Calculated properties

α-cristobalite SiO₂(101) (4.9 single silanols/nm²), ordered monolayer of the silanetriol C12H28O3Si (O-H* + R-Si(OH)3 → O-Si(OH)2R* + H2O, R = dodecyl), surface density 4.9 molecules per nm², 2 in each cell / BEEF-vdW on rev-vdW-DF2 geometries (remark: not checked against measurements; the silanes aren't cross-linked) / energy change per molecule on reaction of the gas with the uncoated surface (negative if energy is released): -1.16 eV
hydrogen-passivated Si₀.₅Ge₀.₅(100)-(2×1) surface with a single H on every dimer atom, reaction Ge-H* + PCl3 → Ge-Cl* + PHCl2, supercell area 1.22 nm², p_gas = 10 Pa / transition-state theory on HSE06-D3(BJ)//r2SCAN+rVV10 (remark: r2SCAN+rVV10 missed its lab check on sticking probabilities; a lower path may exist; one random arrangement of the alloy) / Arrhenius activation energy for reaction from the adsorbed state (250 °C): 1.28 eV / log10 of the rate constant from the adsorbed state in s⁻¹ at 250 °C: -0.3 / log10 of the reverse rate constant in s⁻¹ at 250 °C: -4.0 / log10 of the reactive sticking coefficient at 250 °C: -12.5
acid dissociation C₇H₄NO₄⁻ ⇌ C₇H₃NO₄²⁻ + H⁺ in aqueous solution, ligand, in any protonation state: dipicolinate / LC-ωPBE-D3(BJ)/SMD//B3LYP-D4 with no outer waters and a literature proton hydration energy (remark: the same calculation in ωB97M-V/SMD missed its lab check; the method's mean absolute error on like measurements is 3.8 log units) / pKa value at 25 °C: 11.8
t-phase HfO₂ (space group P42/nmc) with 3.12 cation% La and 3.12 cation% Ta, stress-free, Hf₃₀LaTaO₆₄ SQS supercell, one configuration / r2SCAN+rVV10 (remark: the tetragonal cell is distorted, and is tetragonal only on average) / Bader charge of La (average): 2.15 e / Bader charge of Hf (average): 2.74 e / Bader charge of Ta (average): 3.03 e / Bader charge of O (average): -1.36 e
rearranged form of fluorinated rutile TiO2(110), with terminal F and bridging F, after replacing 1.7 O per nm² by 2 F each, surface area of 1.15 nm² per cell / r2SCAN+rVV10 (remark: a rebuilt layer, which a real surface needn't reach; sensitive to the slab's thickness) / VBM of the upper half of the slab vs. vacuum: -9.20 eV / LUMO level of the upper half of the slab relative to vacuum: -6.22 eV
Mg single atom + V_Se(top) in free-standing GaSe monolayer / rev-vdW-DF2 on r2SCAN+rVV10 geometries (remark: not checked against measurements; a trap on the path costs more to leave; from below, a trap on the path costs more to leave; leaving the opening costs more) / energy barrier for penetration through the sheet from above, measured from the landing site: 0.62 eV / through-sheet diffusion barrier from below, starting at the landing site: 0.47 eV
wurtzite GaN (P63mc), B on Ga's site next to a vacancy of Ga, charge -2, spin 1/2, about C1 symmetry, nucleus: Ga with 4 N at 1.93 to 1.99 Å, 1.99 Å from the atom with the most spin / HSE06 (remark: the isotropic part lacks core polarization) / ⁶⁹Ga isotropic hyperfine coupling: -101 MHz / b(⁶⁹Ga) (axial hf term, A∥ = a + 2b): -1.83 MHz
3-layer stack of GaS in AbbA CaaC AccA stacking, stacking notation starts at the bottom, capitals mark anions / optB86b-vdW (remark: not checked against measurements) / lattice const. (fixed to the 1L value): 3.592 Å / binding energy per pair of adjacent layers: 19.17 meV/Å² / potential step (top vacuum minus bottom vacuum): 15.7 mV / perpendicular 2D polarization P⊥ (positive from bottom to top): 0.139 pC/m
HfZrO4 (P-1), As on O's site, an ordered alloy, on the 2i site with 1 Hf + 2 Zr + 1 O neighbours at a mean 2.20 Å / r2SCAN with HSE06 band edges (remark: an unsure finite-size correction; the host's gap may be too narrow; this method missed its lab check) / ε(5+/3+) − Ev: 1.82 eV / Ec − ε(5+/3+): 3.55 eV
a-InGaZnO₄ model prepared by cooling at 3 K/ps, O atom (bonded to 2 Ga and 2 Zn; 3.01 Å from the defect) at an O vacancy (charge 0; the missing O was bonded to 1 In and 2 Ga; nearest metals Ga at 1.5 Å, Ga at 1.7 Å, In at 2.4 Å, In at 3.2 Å and Ga at 3.6 Å) / LAK on r2SCAN geometries (remark: such values missed their lab check; a learned potential made the glass) / ¹⁷O quadrupolar coupling constant C_Q: -2.46 MHz
amorphous In-Ga-Zn oxide (In:Ga:Zn = 5:1:3), O atom (bonded to 2 In and 2 Zn; 3.70 Å from the defect) at an O vacancy holding one H (charge +1; as H on metal; the missing O was bonded to 2 In, 1 Ga and 1 Zn; nearest metals In at 2.0 Å, In at 2.2 Å, Zn at 2.5 Å, Ga at 2.8 Å and Zn at 3.6 Å) / LAK on r2SCAN geometries (remark: such values missed their lab check; a learned potential made the glass; the structure isn't a minimum in HSE06; the sign means little, as η is near 1) / ¹⁷O quadrupolar coupling constant C_Q: -2.23 MHz
monoclinic HfO2 (P21/c), Cr on Hf's site, charge -2, spin 2, about C1 symmetry, nucleus: Cr with 4 O at 1.98 to 2.13 Å, part of the defect and with the most spin / PBEsol on HSE06 geometries (remark: not checked against measurements) / ⁵³Cr quadrupolar coupling constant CQ: -9.13 MHz
Si-substituted θ-CuAl₂(001) (Al-terminated, one Al → Si, site depth 2.3 Å) / RPBE on rescaled rev-vdW-DF2 geometries (remark: the same calculation in rev-vdW-DF2 missed its lab check on pure metals) / substitution energy of Si for Al relative to bulk Si and bulk Al: 0.54 eV / solute segregation energy (zero at the corresponding site 4.7 Å deep, negative where this site is more stable): 0.01 eV
bare Ru(0001), ordered monolayer of the thiol C8H18S (R-SH → RS* + ½ H2, R = octyl), 5.29 molecules per nm², 1 per cell / r2SCAN+rVV10 on rev-vdW-DF2 geometries (remark: this kind of calculation missed its lab check; such changes were mostly too negative) / work function difference (coated minus uncoated): -2.44 eV
appearance of H⁺ from gaseous IrO₂H₂ under electron impact (co-products: IrO₂H + 2 e⁻) / CCSD(T)//ωB97X-D3(BJ) (remark: not checked against measurements; some of this molecule's thresholds have a large triples correction) / thermodynamic energy threshold E_thr at 0 K: 15.28 eV
gas-phase dissociation HfCp(OH)3⁺ → Hf(OH)3⁺ + Cp / ωB97M-V//ωB97X-D3(BJ) (remark: not checked against measurements) / fragmentation energy at 0 K: 2.30 eV
amorphous Al₂O₃ with 7.2 OH per 100 Å² of surface, Mo(CO)6 adsorbed on a full inhibitor layer of 2,2,6,6-tetramethyl-3,5-heptanedione (enol) (bound by Hthd + OH* → C11H19O2* + H2O; 1.8 per nm²), supercell area 1.11 nm², p_gas = 10 Pa / transition-state theory on optB88-vdW//r2SCAN+rVV10 (remark: not checked against measurements; one patch of a glass that a learned potential made; the slab has a lower form; with estimated vibrations) / log10 θ_mol,eq (fractional, non-reactive) at 250 °C: -8.1
wurtzite InN, zirconium replacing indium (Zr(In)), Δμi = 0 for all elements, relative to the elemental phases / r2SCAN with HSE06 band edges (remark: an unsure finite-size correction; not checked against measurements) / defect formation energy at mid-gap: -4.87 eV / preferred defect charge q with the electron chemical potential at mid-gap: 1 e
amorphous mixed oxide of indium, gallium and zinc in the atomic proportions 1:2:1, Zn atom (neighbours O at 1.92, 1.92, 2.08 and 2.09 Å; nearest metal In at 3.21 Å; 2.5 Å from the defect) at interstitial H (charge +1; as a hydroxyl; nearest metals Zn at 2.5 Å, Zn at 2.5 Å, Zn at 2.5 Å, Ga at 3.2 Å and Ga at 3.2 Å) / r2SCAN (remark: such values missed their lab check; a learned potential made the glass) / nuclear quadrupole coupling constant C_Q of ⁶⁷Zn: -28.2 MHz / asymmetry ηQ of the quadrupole coupling tensor: 0.25
Hf₀.₅Zr₀.₅O₂:Gd (Pca2₁, 6.25% cation-site substitution, 1.56% of O sites vacant for charge balance), epitaxially strained to the (001) plane of the polar phase at +1% biaxial strain, in its own lowest-energy orientation, single Hf₁₅Zr₁₅Gd₂O₆₃ SQS / HSE06 on r2SCAN+rVV10 geometries (remark: not checked against measurements; 4f levels left out) / theoretical energy band gap (counting any defect levels): 4.90 eV
Ti_W + H adatom pair in a suspended 2H-WS₂ monolayer / HSE06 (remark: the same atoms are lower as another defect; such sites, shapes and spins missed their lab check) / shortest Ti–S interatomic distance at charge -1: 2.39 Å / Ti Bader charge, charge state -1: 1.66 e / shortest H–S interatomic distance at charge -1: 1.35 Å / elevation of the hydrogen atom above the sheet's outer plane of atoms with charge -1: 1.20 Å / H Bader charge, charge state -1: 0.05 e
Ni2Si (Pnma), (111) surface, outer planes as cut: Ni/Ni/Si/Si at depths of 0.0/0.2/0.7/0.9 Å, axes: 5.0 × 3.7 × 7.0 Å / r2SCAN+rVV10//rev-vdW-DF2 (remark: not checked against measurements) / surface energy per unit area (at mid-range chemical potentials): 2.45 J m⁻²
a-Si₃N₄ surface bearing 4.3 NH₂ groups and 4.3 NH groups per nm², HfCl4 adsorbed on a full inhibitor layer of CF3COOH (bound by CF3COOH + NH2* → C2O2F3* + NH3; 3.4 per nm²), A = 1.16 nm² per cell / rev-vdW-DF2//r2SCAN+rVV10 (remark: not checked against measurements; one patch of a glass that a learned potential made; the slab has a lower form) / adsorption energy of the intact molecule, negative when bound: -0.67 eV
wurtzite-type AlN with zinc substituted on 8.33% and titanium on 8.33% of the cation sites, stress-free, Al₄₀Zn₄Ti₄N₄₈ SQS supercell, one configuration / LDA (remark: the same calculation in r2SCAN+rVV10 missed its lab check) / square of the thickness-mode electromechanical coupling factor kt: 9.8 %